DFT results

| formula | space group | case | theory | remark | result |
|---|---|---|---|---|---|
| CaP (calcium phosphide) | P6̄2m | C at the P position, site 2e at 0 0 0.3 | r2SCAN with HSE06 band edges | - | number of singly occupied orbitals in the +1 charge state 2; number of singly occupied orbitals in the 0 charge state 1; number of singly occupied orbitals in the -1 charge state 0.00 |
| ZnWO₃F₂ | Cmcm | Cl at the O position, site 8f at 0 0.16 0.11, in the growth that favours it most | r2SCAN with HSE06 band edges | - | ΔE_f(q = +1) with the Fermi energy at the VBM -2.27 eV; ΔE_f(q = 0) with the Fermi energy at the VBM 1.56 eV; ΔE_f(q = -1) with the Fermi energy at the VBM 6.46 eV |
| TmAgSe₂ (thulium silver selenide) | P2₁2₁2₁ | Tm self-interstitial | r2SCAN with HSE06 band edges | From another starting structure this defect rearranged the whole cell, so a lower form exists, its energies are upper limits, and its levels may be wrong | ZPL energy for hole capture by the +2 charge state 1.51 eV; Franck–Condon shift for hole capture at charge +2 0.26 eV; E_em (radiative h⁺ capture, initial charge +2) 1.25 eV; emission FWHM at 300 K for hole capture in charge state +2 0.27 eV |
| CaMgSi₂O₆ | C2/c | Ca antisite on the Mg site | r2SCAN with HSE06 band edges | - | ε(+1/0) − E_v 1.22 eV; E_c − ε(+1/0) 5.28 eV |